DFT results

NbPt9Zn2 in P4/mmm | r²SCAN | average Bader volume of Nb: 11.3 Å3 | average Bader volume of Pt: 16.6 Å3 | average Bader volume of Zn: 10.0 Å3
rhombohedral SiAs in No. 166 | r²SCAN+rVV10 | energy separation ΔE to the next valence band: 1.19 eV
hexagonal NiZnOS in No. 186 | r²SCAN shifted to the HSE06 gap | refractive index in the long-wavelength limit: 2.57 | electronic contribution to the dielectric constant: 6.58 | real refractive index (589 nm): 2.78 | birefringence in the long-wavelength limit: 0.092 | 589 nm birefringence: 0.162 | ν_d: 7.7
ScCuB in Cmcm | r²SCAN | calculated band-gap energy: 0.00 eV
PdAgAuIn in F-43m | r²SCAN | imaginary dielectric function ε_2 (interband only) at 3 eV: 6.8 | imaginary dielectric function ε_2 (interband only) at 5 eV: 4.5
monoclinic C12H10FN3O in No. 4 | r²SCAN + SOC | magnitude of the valence-band spin splitting: 0.00 meV | conduction band spin-splitting energy: 0.00 meV
monoclinic Sn4Cu4Tm3 in No. 12 | r²SCAN | Sn 5p PDOS per atom integrated over occupied states: 3.2 | barycentre of the filled part of the Sn 5p band referenced to the Fermi energy: -2.93 eV
cubic PdFe4Ta in No. 216 | r²SCAN (remark: metallic, and in good metals electrons carry most of the heat) | B/G: 2.01 | longitudinal speed of sound: 5.52 km/s | shear-wave speed c_s: 3.02 km/s | average sound speed v_avg: 3.37 km/s | characteristic Debye temperature Θ: 425 K | theoretical minimum κ_L: 1.2 W/mK
tetragonal Al5CoTa in No. 123 | r²SCAN | Drude plasma energy ħΩ_p: 4.93 eV | √⟨v_F²⟩: 5.73 ×10⁵ m/s | ρ·λ: 12.6 ×10⁻¹⁶ Ω m² | ω_p,min: 3.59 eV | maximum plasma frequency: 5.48 eV | resistivity × MFP along the best axis: 10.4 ×10⁻¹⁶ Ω m²
K2LiAlP2 in Ibam | r²SCAN | effective mass of electrons: 0.59 m_e
orthorhombic GaCo2YSr2O7 in No. 46 | r²SCAN+U | atomic volume: 13.3 Å^3/atom
orthorhombic GdCmZr2O7 in No. 74 | r²SCAN shifted to the HSE06 gap | direct absorption edge (α = 1 μm⁻¹): 4.81 eV | calculated absorption edge offset above E_g: 0.61 eV | direct absorption edge (α = 10 μm⁻¹): 5.91 eV | direct-transition absorption coefficient α(589 nm): 0.00 per μm | η_max of an ideal 0.5 μm thick solar cell (direct transitions only): 0.0 %